DFT results

| formula | system | functional | remark | result |
|---|---|---|---|---|
| amorphous SiO2 with 4.1 OH per nm² | reaction O-H* + Ru(tmm)(CO)3 → O-Ru(CO)3(tmm·H)* (Ru(tmm)(CO)3 = tricarbonyl(trimethylenemethane)ruthenium) at a full inhibitor layer of butanoic acid (bound by nPrCOOH + OH* → C4H7O2* + H2O; 3.4 per nm²), less one molecule per cell,, 1.45 nm² cell, gas at 10 Pa | transition-state theory on optB88-vdW//r2SCAN+rVV10 | not checked against measurements; an unconfirmed saddle; one patch of a glass that a learned potential made; the slab has a lower form; with estimated vibrations | E_a(from adsorbed state, 250 °C) in the Arrhenius rate law 0.88 eV; log10 of the forward rate constant from the adsorbed state (s⁻¹) at 250 °C 3.7; log10 of the backward rate constant (s⁻¹) at 250 °C 2.6; log10(r_fwd / s⁻¹) per site at 250 °C, reverse reaction neglected -3.1 |
| amorphous Si3N4 with surface densities of 4.3 NH2 and 4.3 NH per nm² | reaction [CHO2]* + HfCl4 → Cl* + [CHO2]HfCl3 at a full inhibitor layer of HCOOH (bound by HCOOH + NH2* → CHO2* + NH3; 4.3 per nm²), less one molecule per cell,, 1.16 nm² surface unit cell, gas-phase pressure of 10 Pa | transition-state theory on rev-vdW-DF2//r2SCAN+rVV10 | not checked against measurements; an unconfirmed saddle; its edge-sharing tetrahedra may be unusually reactive; one patch of a glass that a learned potential made; the slab has a lower form; with estimated vibrations | E_a(from adsorbed state, 250 °C) in the Arrhenius rate law 1.25 eV; log10 of the forward rate constant from the adsorbed state (s⁻¹) at 250 °C 1.1; log10 of the backward rate constant (s⁻¹) at 250 °C 7.4; log10 γ (γ = reaction probability per collision) at 250 °C -4.1 |
| Ru (0001), bare | reaction Ru(EtCp)2 → C14H17Ru* + H* (by C-H scission; Ru(EtCp)2 = bis(ethylcyclopentadienyl)ruthenium) at a full inhibitor layer of HCOOH (bound by HCOOH → CHO2* + ½ H2; 7.6 per nm²), 1.57 nm² surface unit cell, gas-phase pressure of 10 Pa | transition-state theory on optB88-vdW//r2SCAN+rVV10 | not checked against measurements; from a constrained structure, not a true saddle; with estimated vibrations | E_a(from adsorbed state, 250 °C) in the Arrhenius rate law 3.29 eV; log10 of the forward rate constant from the adsorbed state (s⁻¹) at 250 °C -18.8; log10 γ (γ = reaction probability per collision) at 250 °C -28.1 |
| non-crystalline Al2O3 with 7.2 surface OH groups per square nanometer | reaction O-H* + WCl5 → O-WCl4* + HCl at a full inhibitor layer of bis(dimethylamino)dimethylsilane (bound by SiMe2(NMe2)2 + H* → SiC4H12N* + C2H7N; 1.8 per nm²), less one molecule per cell,, 1.11 nm² surface unit cell, gas-phase pressure of 10 Pa | transition-state theory on HSE06-D3(BJ)//r2SCAN+rVV10 | not checked against measurements; one patch of a glass that a learned potential made; the slab has a lower form; with estimated vibrations | E_a(from adsorbed state, 400 °C) in the Arrhenius rate law 0.62 eV; log10 of the forward rate constant from the adsorbed state (s⁻¹) at 400 °C 9.2; log10 of the backward rate constant (s⁻¹) at 400 °C 6.8; log10 γ (γ = reaction probability per collision) at 400 °C 0.0 |